DFT results

ScRhPdCd (space group F-43m) | GGA-PBEsol (remark: without LO-TO splitting) | maximum zone-center phonon frequency (no LO-TO splitting) 214 cm⁻¹
V2GaC (space group R-3m) | PET-MAD-S 1.6 (machine-learned potential) | average volume per atom 12 Å3/atom
Ca6AgAuSn4 (space group I4/mmm) | GGA-PBEsol | DOS near E_F (about ±0.4 eV) 0.457 states/eV per atom
Cd2BN2Cl (space group C2/c) | optB88-vdW | average volume per atom 17 Å3/atom
ordered Zr0.5Ti1.5NS (space group P3m1) | LDA | average volume per atom 12 Å3/atom
AuPdSn (space group F-43m) | GGA-PBEsol | average volume per atom 20 Å3/atom
Lu3InS6 (space group R3) | r²SCAN+D3(BJ) | hole eff. mass (directional harmonic avg.) 0.548 m_0
MgZnHg2SeTe3 (space group Pmm2) | r²SCAN | average volume per atom 32 Å3/atom